DFT results

Cu1 La3 [P4/mmm], Gd$_{La}$ defect (12-fold site), 1 in every 24 substituted; PBEsol; average DOS within approximately ±0.4 eV of the Fermi level: 1.299 states/eV per atom; spin polarization near E$_{F}$: -2.15 %; total magnetization of the cell: 7.794 μ_B; largest local spin magnetic moment μ$_{spin}$: 7.368 μ_B